Task: estimate the r2SCAN result for the Pd(100)/MgO/NiO/MgO stack strained 1% in compression.
Answer: work function 3.26 eV, ordering energy 86.4 meV, film's stress -23.5 N/m and work of separation 1.01 J/m²